First-principles data

crystal	space group	theory	result
IrPt3Sn4	P2/m	r2SCAN meta-GGA	number of electrons in occupied 5d states per Ir atom 8.2; occupied Ir 5d band center relative to the Fermi level -2.75 eV; number of electrons in occupied 5d states per Pt atom 9.0; occupied Pt 5d band center relative to the Fermi level -3.78 eV; number of electrons in occupied 5s states per Sn atom 1.5; occupied Sn 5s band center relative to the Fermi level -7.78 eV
SrPdIn6	P4/mmm	r2SCAN meta-GGA	abs. cross section per particle volume (small sphere in water, 400–700 nm) 13 μm²/μm³; abs. cross section per particle volume (small sphere in water, 700–1350 nm) 5.1 μm²/μm³
La9AlSn2	P4/mmm	r2SCAN meta-GGA	NN La–Al separation 3.53 Å; first-neighbor distance r(La–La) 3.53 Å; NN La–Sn separation 3.56 Å
Hf4ZnGa11	P4mm	r2SCAN meta-GGA	Im ε_inter at ħω = 0.5 eV 33; Im ε_inter at ħω = 0.75 eV 26; Im ε_inter at ħω = 1 eV 27; Im ε_inter at ħω = 1.25 eV 31; Im ε_inter at ħω = 1.5 eV 31; Im ε_inter at ħω = 2 eV 36